Relaxed structures from a DFT study of a single Ag adatom on monolayer WSe2 under 3% of biaxial tension

They can include metastable forms and reference structures, such as a clean host or a free molecule. Learned potentials proposed many of the starting structures, and made any amorphous part.

A clean slab (32 Se and 16 W atoms), relaxed in r2SCAN+rVV10:
48
Lattice="13.5935 0 0 6.7968 11.7723 0 0 0 18.8" pbc="T T F"
Se 1.699 0.981 2.034
Se 5.098 0.981 2.034
Se 8.496 0.981 2.034
Se 11.894 0.981 2.034
Se 3.398 3.924 2.034
Se 6.797 3.924 2.034
Se 10.195 3.924 2.034
Se 13.593 3.924 2.034
Se 5.098 6.867 2.034
Se 8.496 6.867 2.034
Se 11.894 6.867 2.034
Se 15.293 6.867 2.034
Se 6.797 9.81 2.034
Se 10.195 9.81 2.034
Se 13.594 9.81 2.034
Se 16.992 9.81 2.034
W 0 0 3.665
W 3.398 0 3.665
W 6.797 0 3.665
W 10.195 0 3.665
W 1.699 2.943 3.665
W 5.098 2.943 3.665
W 8.496 2.943 3.665
W 11.894 2.943 3.665
W 3.398 5.886 3.665
W 6.797 5.886 3.665
W 10.195 5.886 3.665
W 13.594 5.886 3.665
W 5.098 8.829 3.665
W 8.496 8.829 3.665
W 11.894 8.829 3.665
W 15.293 8.829 3.665
Se 1.699 0.981 5.295
Se 5.098 0.981 5.295
Se 8.496 0.981 5.295
Se 11.894 0.981 5.295
Se 3.398 3.924 5.295
Se 6.797 3.924 5.295
Se 10.195 3.924 5.295
Se 13.593 3.924 5.295
Se 5.098 6.867 5.295
Se 8.496 6.867 5.295
Se 11.894 6.867 5.295
Se 15.293 6.867 5.295
Se 6.797 9.81 5.295
Se 10.195 9.81 5.295
Se 13.594 9.81 5.295
Se 16.992 9.81 5.295

A clean slab (32 Se and 16 W atoms), relaxed in rev-vdW-DF2:
48
Lattice="13.6146 0 0 6.8073 11.7906 0 0 0 18.8291" pbc="T T F"
Se 1.702 0.982 2.025
Se 5.105 0.982 2.025
Se 8.509 0.982 2.025
Se 11.913 0.982 2.025
Se 3.404 3.93 2.025
Se 6.807 3.93 2.025
Se 10.211 3.93 2.025
Se 13.615 3.93 2.025
Se 5.106 6.878 2.025
Se 8.509 6.878 2.025
Se 11.913 6.878 2.025
Se 15.316 6.878 2.025
Se 6.807 9.825 2.025
Se 10.211 9.825 2.025
Se 13.615 9.825 2.025
Se 17.018 9.825 2.025
W 0 0 3.67
W 3.404 0 3.67
W 6.807 0 3.67
W 10.211 0 3.67
W 1.702 2.948 3.67
W 5.106 2.948 3.67
W 8.509 2.948 3.67
W 11.913 2.948 3.67
W 3.404 5.895 3.67
W 6.807 5.895 3.67
W 10.211 5.895 3.67
W 13.615 5.895 3.67
W 5.106 8.843 3.67
W 8.509 8.843 3.67
W 11.913 8.843 3.67
W 15.316 8.843 3.67
Se 1.702 0.982 5.316
Se 5.105 0.982 5.316
Se 8.509 0.982 5.316
Se 11.913 0.982 5.316
Se 3.404 3.93 5.316
Se 6.807 3.93 5.316
Se 10.211 3.93 5.316
Se 13.615 3.93 5.316
Se 5.106 6.878 5.316
Se 8.509 6.878 5.316
Se 11.913 6.878 5.316
Se 15.316 6.878 5.316
Se 6.807 9.825 5.316
Se 10.211 9.825 5.316
Se 13.615 9.825 5.316
Se 17.018 9.825 5.316

A clean slab (32 Se and 16 W atoms), relaxed in PBEsol:
48
Lattice="13.4753 0 0 6.7376 11.6699 0 0 0 18.6364" pbc="T T F"
Se 1.684 0.973 1.996
Se 5.053 0.973 1.996
Se 8.422 0.973 1.996
Se 11.791 0.973 1.996
Se 3.369 3.89 1.996
Se 6.738 3.89 1.996
Se 10.107 3.89 1.996
Se 13.475 3.89 1.996
Se 5.053 6.808 1.996
Se 8.422 6.808 1.996
Se 11.791 6.808 1.996
Se 15.16 6.808 1.996
Se 6.738 9.725 1.996
Se 10.107 9.725 1.996
Se 13.475 9.725 1.996
Se 16.844 9.725 1.996
W 0 0 3.633
W 3.369 0 3.633
W 6.738 0 3.633
W 10.107 0 3.633
W 1.684 2.917 3.633
W 5.053 2.917 3.633
W 8.422 2.917 3.633
W 11.791 2.917 3.633
W 3.369 5.835 3.633
W 6.738 5.835 3.633
W 10.107 5.835 3.633
W 13.475 5.835 3.633
W 5.053 8.752 3.633
W 8.422 8.752 3.633
W 11.791 8.752 3.633
W 15.16 8.752 3.633
Se 1.684 0.973 5.269
Se 5.053 0.973 5.269
Se 8.422 0.973 5.269
Se 11.791 0.973 5.269
Se 3.369 3.89 5.269
Se 6.738 3.89 5.269
Se 10.107 3.89 5.269
Se 13.475 3.89 5.269
Se 5.053 6.808 5.269
Se 8.422 6.808 5.269
Se 11.791 6.808 5.269
Se 15.16 6.808 5.269
Se 6.738 9.725 5.269
Se 10.107 9.725 5.269
Se 13.475 9.725 5.269
Se 16.844 9.725 5.269
